Ca₃Al₃Si₂TaO₁₄ in P321, trigonal by optB88-vdW → computed largest eigenvalue gap in the neighborhood of the Fermi level 4.770 eV, computed energy gap between occupied and unoccupied states 4.770 eV
Ta₅CN₄ in P6̄m2, hexagonal, neutral Ta vacancy (V_Ta) (site 1 of 3), 40-atom cell, from the pure elements by GGA-PBEsol → E_f 4.3 eV
copper rhodium selenide (Cu₂RhSe₄) in P2/m, monoclinic by r²SCAN → average DOS within approximately ±0.4 eV of the Fermi level 0.419 states/eV per atom
SmCoSb2 in P4/nmm by HSE12s → average DOS within approximately ±0.2 eV of the Fermi level 0.322 states/eV per atom, DOS spin polarization near E_F 32.05 %, maximum atom-resolved spin moment 5.839 Bohr magnetons
rubidium nickel tribromide (RbNiBr₃) in P6₃/mmc, hexagonal, (112̄0) facet, 7.2 Å film by HSE06 (remark: not the ground state) → computed VBM–CBM gap 3.5 eV
Al₃B₅N₅P₃ in Cm, monoclinic, neutral B vacancy (V_B) (site 1 of 5), 32-atom cell, from the pure elements by vdW-DF2 (remark: doubtful: it includes the strain energy of another functional's geometry) → E_f 4.1 eV
GeO2 in I-4, N substituting for O (site 2 of 2), 1 in 24 by HLE16 → total magnetic moment per cell 0.996 Bohr magnetons, maximum atom-resolved spin moment 0.754 Bohr magnetons
Cu₂ZnIn₂SeS₄ in Cm, monoclinic by MACE-MPA-0 (machine-learned potential) → bulk elastic modulus 61 GPa
PtNb2Te6 in C2/m by r2SCAN+rVV10 → a 13.75 Å, unit cell dimension b 3.580 Å, unit-cell edge length c 11.26 Å, D_calc 7.744 g/cm^3, ⟨d_NN⟩ 2.716 Å, conventional unit cell angle β 117.5 degrees
BeHg5Te6 in Cm, Ag substituting for Hg (site 1 of 3), 1 in 15 by PET-OMat-S+D3(BJ) (machine-learned potential) → substitution energy 0.2 eV
Pb₄SeS₂ in C2/m, monoclinic by r²SCAN → ΔE_f -0.4 eV/atom
Be4Si3GeP2Sb2As4 in P1 by r²SCAN → ΔE_f -0.2 eV/atom
BaVO3Cl in Pnma, N substituting for O (2-fold site), 1 in 24 by r²SCAN (remark: doubtful) → computed largest eigenvalue gap in the neighborhood of the Fermi level 1.084 eV
thallium indium iodide (Tl₄InI₅) in Immm, orthorhombic, (010) facet, 3.4 Å film by r2SCAN+rVV10 → computed VBM–CBM gap 2.7 eV
scandium bismuth sulfide (ScBi₃S₆) in P2₁/m, monoclinic, neutral Bi on the Sc site (Bi_Sc), 40-atom cell by r²SCAN → mean outward NN displacement Δr around the defect 0.138 Å, maximum change in position of a host atom 0.174 Å
cesium vanadium sulfide (CsVS₃) in P1̄, triclinic by rev-vdW-DF2 (remark: doubtful: it includes the strain energy of another functional's geometry) → ΔE_f -1.1 eV/atom